low-density non-crystalline InGaZnO4 (mass density 5.53 g/cm³), In atom (bonded to 5 O; 3.67 Å from the defect) at interstitial H (charge -1; as H on metal; nearest metals In at 1.9 Å, In at 2.0 Å, In at 3.6 Å, In at 3.7 Å and In at 3.7 Å); DFT-r2SCAN (remark: not checked against measurements; a learned potential made the glass; usually not the lowest form at this charge; without the cell's charged background, about 0.2 eV higher per unit of positive charge; with the core hole its sign may differ); In 1s BE shift (initial state only) vs. mean In BE of the defect-free film: -0.34 eV; initial-state In 1s core-level shift (CLS) from the same atom's binding energy in the pristine structure: 0.00 eV